Calculated properties

We ran DFT (PBEsol) on the (10-10) surface of wurtzite GaN (P63mc) (8.3 Å film) and found that its mean nearest-neighbour distance is 1.875 Å, its slab thickness between the outermost nuclei is 6.410 Å and its min. internuclear distance is 1.814 Å.